Crystal, Space group, Case, Functional, Remark, Result, expt.
GdAlO3 perovskite, Pnma, "(100) surface, 8.0 Å film", r2SCAN, -, net magnetization 1.40 μ_B/atom, -
chalcopyrite ZnSnSb2, -, "substitutional silicon impurity at the tin site (Si_{Sn}), substituted fraction x = 1/8", HISS, -, calculated max. energy gap near E_F 0.815 eV; calculated energy of the lowest unoccupied state relative to the highest occupied state 0.815 eV, "undoped ZnSnSb2 (chalcopyrite, I-42d): band gap = 0.4 eV"
TiBi2FeO6, R3, "neutral bismuth vacancy defect (Vac_{Bi}) (site 2 of 2), pure-element reservoirs, 30-atom supercell", TM, doubtful: it includes the strain energy of another functional's geometry, ΔE_f 2.47 eV, -
Mn2Co3Si, Cmmm, -, PBEsol, -, net magnetization 1.50 μ_B/atom, -
IrIn3, P4_2/mnm, "substitutional aluminum impurity at the indium site (Al_{In}) (8-fold site), substituted fraction x = 1/24", vdW-DF-C09, -, density of states within about 0.4 eV of the Fermi energy 0.302 states/eV per atom, -
LaIr2GeSi, I4mm, "(100) surface, t_film = 16.5 Å", r2SCAN, -, specific surface energy 1.61 J/m², -
ZrTi5Fe4Cu2, I4/mmm, -, r2SCAN, -, E_f -0.11 eV/atom, -
CsRbMg2Sb2, P4mm, "substitutional bismuth impurity at the magnesium site (Bi_{Mg}), substituted fraction x = 1/16", TASK, -, calculated max. energy gap near E_F 1.546 eV; calculated energy of the lowest unoccupied state relative to the highest occupied state 0.000 eV, -
CoNi2InSb, P-6m2, "(11-20) surface, t_film = 8.2 Å", PBEsol, -, net magnetization 0.16 μ_B/atom, -
U2Pt2In, P42/mnm, "(100) surface, 7.4 Å film", LDA, -, density of states within about 0.2 eV of the Fermi energy 2.507 states/eV per atom; spin polarization ratio near the Fermi energy 37.03 %; highest spin moment of any atom 1.881 μB, -
La2SiO5, P21/c, "H substituting for O (site 4 of 5), 1 in 40", HSE06, -, calculated max. energy gap near E_F 4.788 eV; calculated energy of the lowest unoccupied state relative to the highest occupied state 1.250 eV; net spin magnetisation per cell 1 μB; highest spin moment of any atom 0.079 μB, "La2SiO5 (P21/c): optical gap = 4.94 eV (undoped, indirect Tauc plot, diffuse reflectance)"
Hf3Al2, P4_2/mnm, "(100) surface, t_film = 11.2 Å", HSE06, doubtful: it includes the strain energy of another functional's geometry, specific surface energy 2.13 J/m², -
Ga4AlSb5, I-4, "(100) surface, t_film = 14.5 Å", HSE06, -, ionisation energy 5.06 eV, -
MgSnP2O8, C2/m, -, r2SCAN, -, CBM effective mass 0.57 m0, -
Ti2NbSn, Ama2, "(110) surface, 10.7 Å film", PBEsol, -, density of states within about 0.2 eV of the Fermi energy 1.343 states/eV per atom, -
IrGeSe, P21, -, PBEsol, -, hole effective mass (harmonic mean over directions) 0.671 m0; polycrystalline shear modulus in the Voigt-Reuss-Hill approximation 89.01 GPa; aggregate Young's modulus Y (VRH) 223.3 GPa; Hill-averaged Poisson ratio 0.254; isotropic aggregate V_P 5.019 km s⁻¹, -